Simulation summary

formula  system  method  remark  result
amorphous In-Ga-Zn oxide (In:Ga:Zn = 5:1:3)  Zn atom (neighbours O at 1.90, 1.93, 1.94 and 2.03 Å; nearest metal Zn at 2.90 Å; 2.32 Å from the defect) at interstitial H (charge +1; as a hydroxyl; nearest metals Zn at 2.3 Å, Zn at 2.6 Å, In at 2.6 Å, In at 2.6 Å and Ga at 2.8 Å)  LAK on r2SCAN geometries  such values missed their lab check; a learned potential made the glass  C_Q(⁶⁷Zn) 17.8 MHz; asymmetry parameter of the nuclear quadrupole interaction 0.09
amorphous mixed oxide of indium, gallium and zinc in the atomic proportions 1:1:2  Zn atom (bonded to 4 O; 3.44 Å from the defect) at an O vacancy (charge +2; the missing O was bonded to 1 In and 3 Zn; nearest metals In at 2.1 Å, Zn at 2.3 Å, Zn at 2.5 Å, Zn at 2.8 Å and Ga at 3.4 Å)  LAK on r2SCAN geometries  such values missed their lab check; a learned potential made the glass  C_Q(⁶⁷Zn) 10.5 MHz
amorphous In-Ga-Zn oxide (In:Ga:Zn = 1:3:6)  Zn atom (bonded to 4 O; 2.94 Å from the defect) at an O vacancy (charge +2; the missing O was bonded to 1 In and 2 Zn; nearest metals In at 2.3 Å, Zn at 2.6 Å, Zn at 2.9 Å, Zn at 2.9 Å and Zn at 3.1 Å)  DFT-r2SCAN  such values missed their lab check; a learned potential made the glass  C_Q(⁶⁷Zn) -15.5 MHz; asymmetry parameter of the nuclear quadrupole interaction 0.54
amorphous mixed oxide of indium, gallium and zinc in the atomic proportions 1:3:2  Zn atom (bonded to 4 O; 2.77 Å from the defect) at interstitial H (charge +1; as a hydroxyl; nearest metals Ga at 2.4 Å, Zn at 2.5 Å, Zn at 2.8 Å, Zn at 2.9 Å and Zn at 2.9 Å)  HSE06 on r2SCAN geometries  such values missed their lab check; a learned potential made the glass  C_Q(⁶⁷Zn) 25.4 MHz
non-crystalline InGaZnO$_4$ formed by cooling at 270 kelvin per picosecond  Zn atom (bonded to 4 O; 3.35 Å from the defect) at interstitial H (charge -1; as H on metal; nearest metals Zn at 1.6 Å, Ga at 2.4 Å, Ga at 2.6 Å, Zn at 3.3 Å and Zn at 3.4 Å)  LAK on r2SCAN geometries  such values missed their lab check; a learned potential made the glass; usually not the lowest form at this charge; includes a lasting rearrangement of the glass  C_Q(⁶⁷Zn) 22.1 MHz
amorphous mixed oxide of indium, gallium and zinc in the atomic proportions 2:1:2  Zn atom (bonded to 4 O; 3.66 Å from the defect) at an O vacancy (charge +2; the missing O was bonded to 2 In, 1 Ga and 1 Zn; nearest metals Ga at 2.1 Å, Zn at 2.4 Å, In at 2.4 Å, In at 2.6 Å and Ga at 3.2 Å)  HSE06 on r2SCAN geometries  such values missed their lab check; a learned potential made the glass  C_Q(⁶⁷Zn) -27.6 MHz
amorphous In-Ga-Zn oxide (In:Ga:Zn = 1:2:1)  Zn atom (bonded to 4 O at 1.92 to 2.08 Å), defect-free, quenched sample 4  r2SCAN with semicore states  such values missed their lab check; a learned potential made the glass  C_Q(⁶⁷Zn) -17.0 MHz
amorphous mixed oxide of indium, gallium and zinc in the atomic proportions 3:2:1  Zn atom (neighbours O at 1.94, 1.99, 2.03 and 2.03 Å; nearest metal Ga at 3.02 Å; 2.9 Å from the defect) at an O vacancy (charge +2; the missing O was bonded to 3 In and 1 Ga; nearest metals Ga at 2.1 Å, In at 2.3 Å, In at 2.4 Å, In at 2.8 Å and Zn at 2.9 Å)  HSE06 on r2SCAN geometries  such values missed their lab check; a learned potential made the glass; includes a lasting rearrangement of the glass  C_Q(⁶⁷Zn) 21.6 MHz; asymmetry parameter of the nuclear quadrupole interaction 0.67
amorphous mixed oxide of indium, gallium and zinc in the atomic proportions 2:3:1  Zn atom (bonded to 5 O at 1.97 to 2.31 Å), defect-free, melt-quenched sample 1  r2SCAN with semicore states  such values missed their lab check; a learned potential made the glass  C_Q(⁶⁷Zn) -18.9 MHz
amorphous mixed oxide of indium, gallium and zinc in the atomic proportions 1:1:4  Zn atom (bonded to 5 O at 2.00 to 2.24 Å), defect-free, melt-quenched sample 1  LAK on r2SCAN geometries  such values missed their lab check; a learned potential made the glass  C_Q(⁶⁷Zn) 13.9 MHz
amorphous mixed oxide of indium, gallium and zinc in the atomic proportions 3:1:2  Zn atom (bonded to 4 O; 3.97 Å from the defect) at interstitial H (charge -1; as a hydroxyl; nearest metals Zn at 2.2 Å, In at 2.5 Å, In at 2.7 Å, Ga at 3.3 Å and Ga at 3.3 Å)  DFT-r2SCAN  such values missed their lab check; a learned potential made the glass; the structure isn't a minimum in HSE06; it may ionize in a larger cell; metals trap two of the electrons, and in HSE06 such forms are almost never as stable as charge +1; includes a lasting rearrangement of the glass  C_Q(⁶⁷Zn) 22.8 MHz; asymmetry parameter of the nuclear quadrupole interaction 0.40
amorphous mixed oxide of indium, gallium and zinc in the atomic proportions 4:2:3  Zn atom (bonded to 4 O; to 5 O without the defect; 2.25 Å from the defect) at an O vacancy holding one H (charge +1; as H on metal; the missing O was bonded to 2 In and 2 Zn; nearest metals In at 2.0 Å, Zn at 2.2 Å, In at 2.3 Å, Zn at 2.6 Å and In at 3.4 Å)  LAK on r2SCAN geometries  such values missed their lab check; a learned potential made the glass; the sign means little, as η is near 1  C_Q(⁶⁷Zn) -12.5 MHz